DD-RSH-CAM predicts that Bi on Mg's site in MgZnO2 [Pmc21] (an ordered alloy) (remark: this charge state isn't settled) has a distance from the Bi atom to its nearest neighbour, O (charge +3) of 1.96 Å, a displacement of the Bi atom from the lattice site (charge +3) of 0.11 Å, a distance from the Bi atom to its nearest neighbour, O (charge +2) of 2.07 Å and a displacement of the Bi atom from the lattice site (charge +2) of 0.04 Å. ωB97M-V//r2SCAN+rVV10 predicts that the reaction O-H* + O-GeH3* → (O)2GeH2* + H2 (later ligand exchange; following O-H* + Ge2H6 → O-GeH3* + GeH4; the grafted Ge is bonded to one O of the surface; GeH3 = germyl) on amorphous SiO2 with 4.1 OH per nm² (1.45 nm² cell) (remark: r2SCAN+rVV10 missed its lab check on barriers; may be largely strain; one patch of a glass that a learned potential made) has an activation barrier of 2.20 eV and a reverse barrier (from the adsorbed products) of 1.75 eV. HSE gives a Hg_Mg center in rock-salt MgO (net spin 1 μB at charge -1 and 0 μB at charge -2) a mass-weighted displacement ΔQ between the charge states (-1/-2) of 1.22 amu^½ Å and a largest displacement of an atom between the charge states (-1/-2) of 0.09 Å. HSE06 on r2SCAN geometries predicts that a Ga atom (neighbours O at 1.87, 1.90 and 1.90 Å; nearest metal Ga at 3.03 Å; 1.72 Å from the defect) with the most spin in its sphere at an O vacancy with one H 2.3 Å away (charge 0; as H on metal; the missing O was bonded to 1 In and 2 Ga; the metals nearest to the vacant site are Ga at 1.7 Å, Ga at 2.0 Å, In at 2.2 Å, Zn at 3.1 Å and Ga at 3.2 Å) in amorphous multicomponent oxide with In, Ga and Zn cations in a mole ratio of 1:4:1 (remark: not checked against measurements; a learned potential made the glass; this method's Ga and In couplings were 30 to 70% too small in two measured radicals; the isotropic part lacks core polarization; this form is never the stable one in HSE06) has an isotropic ⁶⁹Ga hyperfine coupling of 3019 MHz, a principal ⁶⁹Ga hyperfine value (smallest in size) of 2944 MHz, a principal ⁶⁹Ga hyperfine value (middle in size) of 2945 MHz and a principal ⁶⁹Ga hyperfine value (largest in size) of 3169 MHz.